Simulation summary

[r²SCAN] MgHf4Ru5 in P4/mmm: shortest Hf–Ru bond length = 2.71 Å, shortest Mg–Ru bond length = 2.78 Å
[r²SCAN] La5Pd2Au5 in C2/m: shortest Pd–Au bond length = 2.75 Å, shortest La–Pd bond length = 3.00 Å, dNN(Au–Au) = 3.02 Å, shortest La–Au bond length = 3.07 Å
[r²SCAN+U+rVV10] BaSr2MnCl8 in P2/m: shortest Mn–Cl bond length = 2.56 Å, shortest Sr–Cl bond length = 2.88 Å, shortest Ba–Cl bond length = 3.00 Å
[r²SCAN] InGa5Sn4 in P4/mmm: shortest Ga–Sn bond length = 3.08 Å, shortest In–Ga bond length = 3.14 Å